Simulation summary

compound; symmetry; case; theory; remark; result
gas-phase bond fission of SiHBrI2 yielding SiBrI2 + H; -; -; ωB97M-V//ωB97X-D3(BJ); not checked against measurements; BDE(0 K) 3.62 eV
YAG (yttrium aluminum garnet); -; point defect P_{O}; r2SCAN with HSE06 band edges; this method missed its lab check on levels; "zero-phonon line energy E_ZPL for capture of a hole by the defect with charge -1 3.89 eV; relaxation energy E_rel (hole capture, initial charge -1) 0.97 eV; mean phonon energy of the q → q + 1 hole-capture transition with q = -1 68 meV; lower limit on the Huang–Rhys factor for hole capture by a center of charge -1 14.4; classical hole capture barrier from the configuration coordinate diagram (initial charge -1) 2.18 eV; emission bandwidth at 300 K for hole capture by a center of charge -1 0.65 eV"
single S_Si defect 4.1 Å beneath the Si-terminated NbSi2(10-12) surface; -; -; rev-vdW-DF2; this method missed its lab check on pure metals; incorporation energy of S in place of Si (vs. gaseous H2S less H2 for S, crystalline Si for the removed atom) 0.19 eV
cubic nickel monoaluminide; Pm-3m, cubic; Li diffusing by the vacancy mechanism, on Ni's site, paired with a vacancy of Ni; PBEsol on r2SCAN geometries; "the same calculation in r2SCAN missed its lab check; an upper bound"; diffusion activation energy at constant vacancy concentration 2.65 eV
F adatom on free-standing monolayer SnO; -; -; dielectric-dependent range-separated hybrid r2SCAN; such values missed their lab check; "(-/+) charge transition level above the VBM 2.36 eV; (-/+) charge transition level below the CBM 3.26 eV; ε(+1/-1) − E_vac -4.70 eV"
wurtzite ZnO; P6_3mc, no. 186; Zn-site B, chemical potentials referenced to the elemental phases; hybrid DFT (HSE06); not checked against measurements; "defect formation energy E^f for a mid-gap Fermi level -2.12 eV; preferred defect charge q with the electron chemical potential at mid-gap 1 e; formation energy (charge +1, Fermi level at VBM) -3.40 eV"
InGaZnO4 (amorphous, 6.9 surface OH per nm²); -; Cl atom (bonded to Zn, and to Zn of the surface) of intact adsorbed ZnCl2, coverage 0.86 per nm²; r2SCAN ΔSCF on r2SCAN+rVV10 geometries; "not checked against measurements; one small patch, and a learned potential made the glass; the surface is metastable, as it has a lower form; a bond of the surface opens"; "chemical shift ΔEb of the chlorine 2p3/2 binding energy relative to chlorine bonded to zinc in ZnCl2 vapour -2.13 eV; Cl 2p3/2 binding-energy shift excluding final-state relaxation, relative to Cl bound to Zn in gaseous ZnCl2 -0.61 eV; Cl 2p3/2 final-state shift (screening part only) vs. Zn-bonded Cl in ZnCl2(g) -1.52 eV"
gaseous BrCl⁻; -; doublet, anion of: bromine monochloride; ωB97X-D3(BJ); -; R_Br–Cl 2.712 angstrom
hydroxylated monoclinic ZrO2(-111) with 4.5 bridging OH nm⁻²; -; "H2O adsorbed on a full inhibitor layer of butylphosphonic acid (bound by BuPO3H2 + OH* → PC4H10O3* + H2O; 4.5 per nm²), 1.33 nm² cell"; transition-state theory on ωB97M-V//r2SCAN+rVV10; "r2SCAN+rVV10 missed its lab check on layers' densities and losses; the reference surface relaxed to a lower form"; "Arrhenius desorption activation energy of the intact molecule at 250 °C 0.29 eV; log10 of the rate constant for non-dissociative desorption in s⁻¹ at 150 °C 11.4; log10 of the rate constant for non-dissociative desorption in s⁻¹ at 250 °C 12.1; log10 of the rate constant for non-dissociative desorption in s⁻¹ at 350 °C 12.5; log10 of the rate constant for non-dissociative desorption in s⁻¹ at 450 °C 12.8"
amorphous InGaZnO_x (In/Ga/Zn molar ratio 5/1/3); -; O atom (bonded to 3 In and 1 Zn at 2.00 to 2.31 Å), defect-free, quenched sample 2; LAK on r2SCAN geometries; "such values missed their lab check; a learned potential made the glass"; ¹⁷O quadrupole coupling constant (C_Q) -1.90 MHz
La/W co-doped tetragonal Hf0.5Zr0.5O2 (P42/nmc) with 12.5% La and 6.25% W on the cation sites; -; stress-free, one quasi-random Hf13Zr13La4W2O64 cell; DFT (LDA); "not checked against measurements; the tetragonal cell is distorted, and is tetragonal only on average"; orientationally averaged ε∞ 5.38
a single Mo adatom on Ta(110) under 1.5% of biaxial compression; -; -; transition-state theory on RPBE with r2SCAN+rVV10's prefactor; not checked against measurements; "rate constant k_hop(25 °C) per path, easiest direction 760 s⁻¹; rate constant k_hop(100 °C) per path, easiest direction 64000 s⁻¹; rate constant k_hop(250 °C) per path, easiest direction 1e+07 s⁻¹; rate constant k_hop(400 °C) per path, easiest direction 1.6e+08 s⁻¹"